Simulation summary

| Formula | System | Functional | Remark | Result |
|---|---|---|---|---|
| clean Ta(110) single-crystal surface | ordered monolayer of the carboxylic acid C12H24O3 (R-COOH → RCOO* + ½ H2, R = 11-hydroxyundecyl), 2-molecule cell, 3.72 molecules/nm² | optB88-vdW on rev-vdW-DF2 geometries | this kind of calculation missed its lab check; such changes were mostly too negative; noisy by about 0.05 eV; a carboxylate has bent over, and binds through its carbon too | work function change upon coating -1.01 eV |
| clean GaN(10$\bar{1}$0) | ordered monolayer of the carboxylic acid C8H8O2 (R-COOH → RCOO* + H*, R = benzyl, H* on a surface anion), 2-molecule cell, 2.43 molecules/nm² | r2SCAN+rVV10 on rev-vdW-DF2 geometries | this kind of calculation missed its lab check; such changes were mostly too negative | vacuum level shift ΔE$_{vac}$ on coating, excluding band bending -1.25 eV |
| clean rutile TiO$_2$(110) slab | ordered monolayer of the carboxylic acid C13H23F3O2 (R-COOH → RCOO* + H*, R = 12,12,12-trifluorododecyl, H* on a surface anion), 3-molecule cell, 3.92 molecules/nm² | r2SCAN+rVV10 on rev-vdW-DF2 geometries | this kind of calculation missed its lab check; sensitive to the slab's thickness; such changes were mostly too negative; not every molecule is bonded to the surface; protons moved, so the layer isn't quite the equation's product | vacuum level shift ΔE$_{vac}$ on coating, excluding band bending -0.66 eV |
| bare tetragonal SrTiO3(001), SrO-ended | ordered monolayer of the carboxylic acid C7H6O2 (R-COOH → RCOO* + H*, R = phenyl, H* on a surface anion), 1-molecule cell, 3.3 molecules/nm² | rev-vdW-DF2 | this kind of calculation missed its lab check; such changes were mostly too negative | vacuum level shift ΔE$_{vac}$ on coating, excluding band bending 1.32 eV |
| H-passivated Si(111) surface with one H per top-layer Si | ordered monolayer of the alkene C13H27N (Si-H* + R-CH=CH2 → Si-CH2CH2R*, R = 11-aminoundecyl), 2-molecule cell, 3.91 molecules/nm² | r2SCAN+rVV10 on rev-vdW-DF2 geometries | this kind of calculation missed its lab check; such changes were mostly too negative | vacuum level shift ΔE$_{vac}$ on coating, excluding band bending -1.52 eV |
| bare Rh(111) | ordered monolayer of the phosphonic acid C11H26NO3P (R-PO(OH)2 → RPO3H* + ½ H2, R = 11-aminoundecyl), 4.02 molecules per nm², 1 per cell | BEEF-vdW on rev-vdW-DF2 geometries | this kind of calculation missed its lab check; such changes were mostly too negative | work function change upon coating -1.86 eV |
| clean α-Al$_2$O$_3$(1$\bar{1}$02) surface | ordered monolayer of the phosphonic acid C10H6F17O3P (R-PO(OH)2 → RPO3H* + H*, R = 1H,1H,2H,2H-perfluorodecyl, H* on a surface anion), 3-molecule cell, 3.08 molecules/nm² | r2SCAN+rVV10 on rev-vdW-DF2 geometries | this kind of calculation missed its lab check; such changes were mostly too negative; protons moved, so the layer isn't quite the equation's product | vacuum level shift ΔE$_{vac}$ on coating, excluding band bending 0.77 eV |
| clean Pt(111) single-crystal surface | ordered monolayer of the alcohol C12H26O (R-OH → RO* + ½ H2, R = dodecyl), 2-molecule cell, 4.28 molecules/nm² | rev-vdW-DF2 | this kind of calculation missed its lab check; such changes were mostly too negative | work function change upon coating -1.06 eV |
| bare AlN(10-10) | ordered monolayer of the carboxylic acid C7HF5O2 (R-COOH → RCOO* + H*, R = pentafluorophenyl, H* on a surface anion), 3.24 molecules per nm², 2 per cell | r2SCAN+rVV10 on rev-vdW-DF2 geometries | this kind of calculation missed its lab check; such changes were mostly too negative | vacuum level shift ΔE$_{vac}$ on coating, excluding band bending -0.79 eV |
| bare RuO2(110) | ordered monolayer of the thiol C12H26S (R-SH → RS* + H*, R = dodecyl, H* on a surface anion), 5.1 molecules per nm², 2 per cell | rev-vdW-DF2 | this kind of calculation missed its lab check; r2SCAN+rVV10's magnetism here may be an artefact; such changes were mostly too negative; a packing that reacted further is lower, so the layer may not last; without spin, though the layer may be magnetic | work function change upon coating -2.15 eV |
| hydroxylated rutile SnO2(110), with 4.7 terminal OH and 4.7 bridging OH per nm² | ordered monolayer of the silanetriol C12H28O3Si (O-H* + R-Si(OH)3 → O-Si(OH)2R* + H2O, R = dodecyl), 2-molecule cell, 4.66 molecules/nm² | rev-vdW-DF2 | this kind of calculation missed its lab check; sensitive to the slab's thickness; such changes were mostly too negative; the silanes aren't cross-linked; includes a rearrangement of the surface | vacuum level shift ΔE$_{vac}$ on coating, excluding band bending 0.08 eV |
| bare rutile GeO2(110) | ordered monolayer of the thiol C8H18S (R-SH → RS* + H*, R = octyl, H* on a surface anion), 4.2 molecules per nm², 3 per cell | optB88-vdW on rev-vdW-DF2 geometries | this kind of calculation missed its lab check; sensitive to the slab's thickness; such changes were mostly too negative; not every molecule is bonded to the surface; protons moved, so the layer isn't quite the equation's product | vacuum level shift ΔE$_{vac}$ on coating, excluding band bending -1.74 eV |
| m-ZrO$_2$($\bar{1}$11) (hydroxylated, 4.5 bridging OH per nm²) | ordered monolayer of the silanetriol C12H28O3Si (O-H* + R-Si(OH)3 → O-Si(OH)2R* + H2O, R = dodecyl), 1-molecule cell, 2.25 molecules/nm² | r2SCAN+rVV10 on rev-vdW-DF2 geometries | this kind of calculation missed its lab check; such changes were mostly too negative; the silanes aren't cross-linked; protons moved, so the layer isn't quite the equation's product; includes a rearrangement of the surface | vacuum level shift ΔE$_{vac}$ on coating, excluding band bending -0.60 eV |
| bare Ni(111) | ordered monolayer of the thiol C8H18S (R-SH → RS* + ½ H2, R = octyl), 4.81 molecules per nm², 1 per cell | rev-vdW-DF2 | this kind of calculation missed its lab check; such changes were mostly too negative | work function change upon coating -2.04 eV |
| clean TiN(100) | ordered monolayer of the thiol C11H25NS (R-SH → RS* + ½ H2, R = 11-aminoundecyl), 1-molecule cell, 3.74 molecules/nm² | BEEF-vdW on rev-vdW-DF2 geometries | this kind of calculation missed its lab check; such changes were mostly too negative | work function change upon coating 1.71 eV |
| bare NiAl(110) | ordered monolayer of the amine C6H7N (R-NH2 → RNH2*, R = phenyl), 4.33 molecules per nm², 2 per cell | optB88-vdW on rev-vdW-DF2 geometries | this kind of calculation missed its lab check; such changes were mostly too negative; noisy by about 0.05 eV | work function change upon coating -2.12 eV |
| bare β-Ga$_2$O$_3$(010) | ordered monolayer of the carboxylic acid C5H10O2 (R-COOH → RCOO* + H*, R = butyl, H* on a surface anion), 3-molecule cell, 4.37 molecules/nm² | r2SCAN+rVV10 on rev-vdW-DF2 geometries | this kind of calculation missed its lab check; such changes were mostly too negative | vacuum level shift ΔE$_{vac}$ on coating, excluding band bending -1.65 eV |